RhAl in Pm-3m, no. 221, point defect Mg_{Al}, element-rich limits at μ_i = μ_i(pure element) or where a vacancy formation energy reaches zero, other compounds neglected; optB86b-vdW on r2SCAN geometries (remark: not checked against measurements); Mg impurity formation energy in the Rh-rich limit, referenced to bulk Mg -1.55 eV; Mg impurity formation energy in the Al-rich limit, referenced to bulk Mg 0.18 eV
AlN, Ge_{Al}–H_{i} complex, charge -1, spin 1/2, about Cs symmetry, nucleus: Al with 4 N at 1.85 to 1.90 Å, 3.18 Å from the atom with the most spin; DFT-HSE06 (remark: this charge is never the stable one); ²⁷Al quadrupolar coupling constant -3.93 MHz; nuclear quadrupole coupling asymmetry η 0.77; spin-up minus spin-down electron count in the atom's Voronoi cell 0.000 electrons; s-projected spin magnetization within the atom's PAW sphere -0.001 electrons; site-projected net spin of p character (PAW sphere) -0.001 electrons
amorphous In-Zn oxide (In:Zn = 1:1), O atom (neighbours Zn at 1.91 Å (which has 4 O), Zn at 1.99 Å (4 O), In at 2.09 Å (5 O), Zn at 2.13 Å (6 O); 3.18 Å from the defect) at an O vacancy holding one H (charge +1; as H on metal; the missing O was bonded to 1 In and 3 Zn; nearest metals Zn at 2.0 Å, In at 2.2 Å, Zn at 2.3 Å, In at 3.0 Å and Zn at 3.1 Å); LAK on r2SCAN geometries (remark: such values missed their lab check; a learned potential made the glass; includes a lasting rearrangement of the glass; the sign means little, as η is near 1); ¹⁷O quadrupole coupling C_Q (eQV_zz/h) 1.58 MHz; asymmetry parameter of the nuclear quadrupole interaction 0.87
monoclinic ZrO2 in P21/c, Sr on Zr's site next to Ta on Zr's site, charge 0, spin 1/2, about C1 symmetry, nucleus: Sr with 7 O at 2.33 to 2.47 Å, part of the defect, 2.38 Å from the atom with the most spin; DD-PBE0 on HSE06 geometries (remark: this charge is never the stable one; the sign means little, as η is near 1); electric quadrupole coupling constant of strontium-87 64.2 MHz
α-cristobalite SiO2(101) with 4.9 single silanols per nm², band of the Si-O stretch of OH bonded to Si (mixed with the bend of OH bonded to Si; motion of the slab's own bonds; 5 modes per cell) at the reacting site before the step O-H* + Hf(MeCp)2Me(OMe) → O-Hf(MeCp)Me(OMe)* + MeCpH, 1.6 nm² cell; DFT-PBEsol (remark: not checked against measurements; rough, from few k-points); per-cell infrared absorption intensity summed over x and y in the surface plane 610 km/mol
Zn adatom on Hf(0001); RPBE (remark: the same calculation in r2SCAN+rVV10 missed its lab check on barriers; the slab's magnetism may be an artefact); hopping barrier along the easiest diffusion direction 0.150 eV
reaction SiH3CH3* → SiH2CH3* + H* on Si-terminated CoSi2(111) precovered with 2.7 Me-amd per nm², 1.49 nm² cell, Me-amd: N,N'-dimethylacetamidinate; rev-vdW-DF2 (remark: this method missed its lab check on clean surfaces' barriers; the layer has a lower arrangement that the search missed; counts from the reactant's rearranged layer; the top may be too high, as its layer is in a higher form than the reactant's); saddle-point energy with respect to the gaseous reactant 0.43 eV
bare GaN(10-10), ordered monolayer of the amine C6H7N (R-NH2 → RNH2*, R = phenyl); r2SCAN+rVV10 on rev-vdW-DF2 geometries (remark: this kind of calculation missed its lab check; at one density or more, protons moved, so the layer isn't quite the equation's product); SAM packing density with the lowest energy per adsorbate (2.43 vs 3.04 vs 4.06) 3.04 molecules/nm²
V2AlC in P63/mmc, Mg on Al's site; optB86b-vdW on r2SCAN geometries (remark: not checked against measurements); heat of solution of magnesium (references: bulk Mg and bulk Al) 1.13 eV
diamond cubic Si in Fd-3m, Au on Si's site next to interstitial Si, net spin 0 μB at charge +1 and 1 μB at charge 0; DFT-HSE06 (remark: it has rearranged away from the named sites; one charge is never the lowest (negative U); other motions may carry the capture; one vibration describes it poorly; from an extrapolated curve; such barriers missed their lab check, and real ones can be far lower); hole capture barrier from Marcus theory (initial charge state 0) 1.08 eV
free-standing SnO2 in the rutile structure (P42/mnm, (110) slab, thickness = 6 cation layers), surface cell: 2 × 1, adsorbates: none; r2SCAN+rVV10 (remark: not checked against measurements); mean surface M–(μ_2-O) bond distance 1.98 Å; average Bader charge on surface O atoms bonded to 2 cations -1.21 e; mean surface M–(μ_3-O) bond distance 2.07 Å; average Bader charge on surface O atoms bonded to 3 cations -1.26 e
alpha-Al2O3, Mg_{Al}–H_{i} complex, overall spin moment 1 μB when the defect charge is +1, 0 μB when it is 0, metastable arrangement when it is +1; HISS (remark: one charge is never the lowest (negative U); such values missed their lab check); effective phonon energy at charge +1, +1/0 configuration coordinate 54 meV; Franck–Condon shift d_FC in charge state 0, from the geometry of charge state +1 1.89 eV; Huang–Rhys S of the final charge state 0 after a vertical transition at the geometry of charge state +1 28; effective phonon energy at charge 0, +1/0 configuration coordinate 60 meV; emission linewidth at 0 K for electron capture by the +1 charge state 0.82 eV